Simulation summary

Fr4Na4SeTe3 (I4mm) by HSE06 -> volume 40.3 A^3/atom
Ag3Te (Pm-3m) by HISS+SOC -> density of electronic states g(E) within roughly 0.2 eV on either side of the Fermi level 0.139 states/eV per atom
Mg3ZnSi2O8 (R-3m) by r²SCAN -> average electron effective mass 0.37 m0
ScZrIr2 (Cmmm) by GGA-PBEsol -> resistivity ρ at 300 K 14.2 μΩ·cm